DFT results

## monoclinic K2Cu2TeO6 (space group #12)
r2SCAN shifted to the HSE06 gap results
n∞: 1.81
electronic dielectric constant: 3.29
real part of the complex refractive index at 589 nm: 1.86
Δn (long-wavelength limit): 0.251
589 nm birefringence: 0.304
V-number: 23

## K2LaPrO4 (space group P2/m)
r2SCAN shifted to the HSE06 gap results
n∞: 1.84
electronic dielectric constant: 3.39
real part of the complex refractive index at 589 nm: 1.87
Δn (long-wavelength limit): 0.094
589 nm birefringence: 0.103
V-number: 36

## triclinic AuN2Te (space group #2)
r2SCAN shifted to the HSE06 gap + spin-orbit coupling results
n∞: 2.58
electronic dielectric constant: 6.68
real part of the complex refractive index at 589 nm: 2.84
Δn (long-wavelength limit): 0.892
589 nm birefringence: 1.092
direct absorption edge (α = 1 μm⁻¹): 1.84 eV

## orthorhombic GaOF (space group #59)
r2SCAN+rVV10 shifted to the HSE06 gap results
n∞: 1.69
electronic dielectric constant: 2.86
real part of the complex refractive index at 589 nm: 1.71
Δn (long-wavelength limit): 0.065
589 nm birefringence: 0.070
V-number: 62

## tetragonal NpCl4 (space group #141)
r2SCAN+rVV10 shifted to the HSE06 gap results
n∞: 2.04
electronic dielectric constant: 4.18
real part of the complex refractive index at 589 nm: 2.14
Δn (long-wavelength limit): 0.109
589 nm birefringence: 0.139
V-number: 11

## rhombohedral LaAgSe2 (space group #166)
r2SCAN+rVV10 shifted to the HSE06 gap results
n∞: 2.77
electronic dielectric constant: 7.65
real part of the complex refractive index at 589 nm: 3.04
Δn (long-wavelength limit): 0.171
589 nm birefringence: 0.231
V-number: 7.4

## monoclinic Rb6AlSb3 (space group #11)
r2SCAN+rVV10 shifted to the HSE06 gap results
n∞: 2.60
electronic dielectric constant: 6.76
real part of the complex refractive index at 589 nm: 2.79
Δn (long-wavelength limit): 0.408
589 nm birefringence: 0.440
direct absorption edge (α = 1 μm⁻¹): 1.36 eV

## monoclinic CsSeO3F (space group #14)
r2SCAN shifted to the HSE06 gap results
n∞: 1.59
electronic dielectric constant: 2.52
real part of the complex refractive index at 589 nm: 1.60
Δn (long-wavelength limit): 0.041
589 nm birefringence: 0.044
V-number: 56

## triclinic Cs2TlTiBr6 (space group #2)
r2SCAN+U+rVV10 shifted to the HSE06 gap results
n∞: 1.90
electronic dielectric constant: 3.62
real part of the complex refractive index at 589 nm: 1.97
Δn (long-wavelength limit): 0.025
589 nm birefringence: 0.028
direct absorption edge (α = 1 μm⁻¹): 2.84 eV

## C5H3AgO3 (space group P21/c)
r2SCAN+rVV10 shifted to the HSE06 gap results
n∞: 1.84
electronic dielectric constant: 3.37
real part of the complex refractive index at 589 nm: 1.88
Δn (long-wavelength limit): 0.209
589 nm birefringence: 0.223
V-number: 25

## cubic LiScNiGe (space group #216)
r2SCAN shifted to the HSE06 gap results
n∞: 4.31
electronic dielectric constant: 18.6
real part of the complex refractive index at 589 nm: 4.69
direct absorption edge (α = 1 μm⁻¹): 1.29 eV
theoretical absorption onset relative to the band gap: 0.43 eV
direct absorption edge (α = 10 μm⁻¹): 1.33 eV

## monoclinic Na3La2SmS6 (space group #12)
r2SCAN+rVV10 shifted to the HSE06 gap results
n∞: 2.23
electronic dielectric constant: 4.98
real part of the complex refractive index at 589 nm: 2.35
Δn (long-wavelength limit): 0.119
589 nm birefringence: 0.142
V-number: 14

## laffittite (AgHgAsS3)
r2SCAN shifted to the HSE06 gap results
n∞: 2.79
electronic dielectric constant: 7.76
real part of the complex refractive index at 589 nm: 3.12
Δn (long-wavelength limit): 0.236
589 nm birefringence: 0.336
direct absorption edge (α = 1 μm⁻¹): 2.48 eV

## triclinic Y4Zr3O12 (space group #2)
r2SCAN shifted to the HSE06 gap results
n∞: 1.98
electronic dielectric constant: 3.93
real part of the complex refractive index at 589 nm: 2.02
Δn (long-wavelength limit): 0.044
589 nm birefringence: 0.047
V-number: 44

## NaLa2InSe4 (space group P2/m)
r2SCAN+rVV10 shifted to the HSE06 gap results
n∞: 2.64
electronic dielectric constant: 6.98
real part of the complex refractive index at 589 nm: 3.01
Δn (long-wavelength limit): 0.042
589 nm birefringence: 0.019
direct absorption edge (α = 1 μm⁻¹): 2.09 eV

## trigonal KScSnF6 (space group #143)
r2SCAN shifted to the HSE06 gap results
n∞: 1.60
electronic dielectric constant: 2.57
real part of the complex refractive index at 589 nm: 1.62
Δn (long-wavelength limit): 0.065
589 nm birefringence: 0.071
V-number: 38

## rhombohedral Na4DyPu3S8 (space group #166)
r2SCAN shifted to the HSE06 gap results
n∞: 2.26
electronic dielectric constant: 5.13
real part of the complex refractive index at 589 nm: 2.47
Δn (long-wavelength limit): 0.254
589 nm birefringence: 0.411
direct absorption edge (α = 1 μm⁻¹): 2.32 eV

## rhombohedral Li4CaBi2 (space group #166)
r2SCAN shifted to the HSE06 gap + spin-orbit coupling results
n∞: 3.25
electronic dielectric constant: 10.6
real part of the complex refractive index at 589 nm: 4.46
Δn (long-wavelength limit): 0.088
589 nm birefringence: 0.450
direct absorption edge (α = 1 μm⁻¹): 1.08 eV

## trigonal CdAt2 (space group #164)
r2SCAN shifted to the HSE06 gap + spin-orbit coupling results
n∞: 2.63
electronic dielectric constant: 6.90
real part of the complex refractive index at 589 nm: 3.03
Δn (long-wavelength limit): 0.046
589 nm birefringence: 0.011
direct absorption edge (α = 1 μm⁻¹): 1.59 eV

## tetragonal Sr4CuZnW2O12 (space group #83)
r2SCAN shifted to the HSE06 gap results
n∞: 2.04
electronic dielectric constant: 4.15
real part of the complex refractive index at 589 nm: 2.09
Δn (long-wavelength limit): 0.080
589 nm birefringence: 0.110
V-number: 23

## SrAgSbTe3 (space group P21/m)
r2SCAN+rVV10 shifted to the HSE06 gap results
n∞: 3.61
electronic dielectric constant: 13.0
real part of the complex refractive index at 589 nm: 4.67
Δn (long-wavelength limit): 0.207
589 nm birefringence: 0.518
direct absorption edge (α = 1 μm⁻¹): 1.48 eV

## triclinic C17H20AlNS (space group #2)
r2SCAN+rVV10 shifted to the HSE06 gap results
n∞: 1.82
electronic dielectric constant: 3.31
real part of the complex refractive index at 589 nm: 1.90
Δn (long-wavelength limit): 0.442
589 nm birefringence: 0.551
V-number: 13

## tetragonal SrCaGe2N4 (space group #82)
r2SCAN shifted to the HSE06 gap results
n∞: 2.23
electronic dielectric constant: 4.97
real part of the complex refractive index at 589 nm: 2.30
Δn (long-wavelength limit): 0.099
589 nm birefringence: 0.100
V-number: 25

## triclinic C20H14I2N4O2 (space group #2)
r2SCAN+rVV10 shifted to the HSE06 gap results
n∞: 2.01
electronic dielectric constant: 4.04
real part of the complex refractive index at 589 nm: 2.15
Δn (long-wavelength limit): 0.964
589 nm birefringence: 1.230
direct absorption edge (α = 1 μm⁻¹): 3.45 eV

## monoclinic Tl2PaBr6 (space group #14)
r2SCAN+rVV10 shifted to the HSE06 gap results
n∞: 1.92
electronic dielectric constant: 3.70
real part of the complex refractive index at 589 nm: 1.96
Δn (long-wavelength limit): 0.010
589 nm birefringence: 0.011
V-number: 32

## monoclinic HgCdS2 (space group #11)
r2SCAN+rVV10 shifted to the HSE06 gap results
n∞: 2.63
electronic dielectric constant: 6.93
real part of the complex refractive index at 589 nm: 2.91
Δn (long-wavelength limit): 0.355
589 nm birefringence: 0.621
direct absorption edge (α = 1 μm⁻¹): 1.46 eV

## MgZrNi2Bi2 (space group I-42d)
r2SCAN shifted to the HSE06 gap + spin-orbit coupling results
n∞: 4.94
electronic dielectric constant: 24.5
real part of the complex refractive index at 589 nm: 4.44
Δn (long-wavelength limit): 0.029
589 nm birefringence: 0.240
direct absorption edge (α = 1 μm⁻¹): 0.59 eV

## CoSc6Br10 (space group P-1)
r2SCAN+rVV10 shifted to the HSE06 gap results
n∞: 2.50
electronic dielectric constant: 6.26
real part of the complex refractive index at 589 nm: 2.68
Δn (long-wavelength limit): 0.085
589 nm birefringence: 0.314
direct absorption edge (α = 1 μm⁻¹): 1.01 eV

## triclinic Rb4GeTcS6 (space group #1)
r2SCAN+rVV10 shifted to the HSE06 gap results
n∞: 2.11
electronic dielectric constant: 4.45
real part of the complex refractive index at 589 nm: 2.41
Δn (long-wavelength limit): 0.286
589 nm birefringence: 0.325
direct absorption edge (α = 1 μm⁻¹): 2.07 eV

## Cr3Sb(PO4)4 (space group Pm)
r2SCAN+U shifted to the HSE06 gap results
n∞: 1.91
electronic dielectric constant: 3.65
real part of the complex refractive index at 589 nm: 1.97
Δn (long-wavelength limit): 0.026
589 nm birefringence: 0.021
direct absorption edge (α = 1 μm⁻¹): 2.78 eV

## LiAlB2O5 (space group C2/c)
r2SCAN shifted to the HSE06 gap results
n∞: 1.52
electronic dielectric constant: 2.31
real part of the complex refractive index at 589 nm: 1.53
Δn (long-wavelength limit): 0.065
589 nm birefringence: 0.067
V-number: 78

## Cs2PaSeI5 (space group I4mm)
r2SCAN shifted to the HSE06 gap + spin-orbit coupling results
n∞: 2.04
electronic dielectric constant: 4.18
real part of the complex refractive index at 589 nm: 2.17
Δn (long-wavelength limit): 0.058
589 nm birefringence: 0.072
direct absorption edge (α = 1 μm⁻¹): 2.52 eV